DFT results

RPBE+D3 predicts that a neutral S-site vacancy (next to 3 Sb) in BiSb3S2Te4 (space group #8) (pure-element reservoirs, 30-atom supercell) (remark: doubtful: it includes the strain energy of another functional's geometry) has a formation energy of 1.40 eV.
DFT (PBEsol) gives a (10-10) thin film of ZnSe (zinc monoselenide) (thickness: approx. 10 Å) an ionization potential of 5.65 eV.
DFT-LDA predicts that a Bi substitutional on Pb in PbZnS2 (space group #166) ((0001) biaxial strain ε_∥ = -4.5% (ordered-cell indexing), 1 of 8 sublattice sites) (remark: doubtful) has a total spin moment m_s of the cell of 0.000 μB and a maximum local spin moment of 0.000 μB.
rev-vdW-DF2 gives an O substitutional on N (next to 3 Sb) in SbBN2 (space group #164) (site fraction 1/16) a lattice constant a of 2.851 Å, a c lattice constant of 15.75 Å, an average distance from the dopant site to its 3 nearest neighbors of 2.091 Å and a relative change in volume per atom of -1.304 %.
PET-OMAD-S (machine-learned potential) gives Cu substituting for Ge in GeSb2S2Te2 (space group R3m) (1 in 4) (remark: doubtful: it includes the strain energy of another functional's geometry) a ΔE_sub of 0.72 eV.
PET-OMAD-S (machine-learned potential) predicts that a neutral Cd vacancy (site 2 of 2) in CdZnS2 (space group R3m) (32-atom cell, from the pure elements) has a formation energy of 3.57 eV.
r2SCAN meta-GGA gives the (110) LaPtGe surface (space group #109) (6.1-Å-thick slab) (remark: doubtful: it includes the strain energy of another functional's geometry) an E_surf of 1.10 J m-2.
PET-OMat-S (machine-learned potential) predicts that a neutral Cu-site vacancy (8-fold site) in Ag3Cu5O4 (space group #10) (pure-element reservoirs, 24-atom supercell) has a formation energy of 0.64 eV.
r2SCAN meta-GGA gives the (11-20) θ-tantalum(III) nitride surface (8.8-Å-thick slab) an E_vac − E_F of 4.58 eV. In the lab, TaN (phase not stated) shows a work function of 4.3 eV (film, approximate, gate metal).
rSCAN gives D019 Mg3Sn an electronic density of states near the Fermi level (within about 0.4 eV) of 0.394 states/eV per atom.
DFT (PBE) predicts that a two-dimensional structure of Nb4Se5S3 has an electronic density of states near the Fermi level (within about 0.4 eV) of 0.652 states/eV per atom.
DFT (PBEsol) gives Sb3AsSe3 (space group #160) a lattice constant a of 10.40 Å and a c lattice constant of 6.528 Å.
DFT (PBE) predicts that neutral antisite Al on the Sc sublattice in ScInAl2O6 (space group #146) (pure-element reservoirs, 40-atom supercell) has a formation energy of 1.70 eV.
r2SCAN meta-GGA predicts that the (111) fluorite cadmium difluoride surface (space group #225) (12.7-Å-thick slab) has a conduction band minimum below the vacuum level of 4.66 eV. Experiment gives CdF2 (fluorite, Fm-3m) an electron affinity of 4 eV (single crystal, photoemission yield).
DFT (PBE) predicts that CuPt-ordered Ga2PAs (space group #160) has a lattice constant a of 3.977 Å and a c lattice constant of 19.50 Å.
DFT (PBEsol) predicts that a Fe substitutional on Pt in PtCo2Ni (space group #156) (doped with 11.1% iron) has an electronic density of states near the Fermi level (within about 0.4 eV) of 0.980 states/eV per atom, a spin polarisation near the Fermi level of -55.51 %, a total spin moment m_s of the cell of 40.78 μB and a maximum local spin moment of 2.592 μB.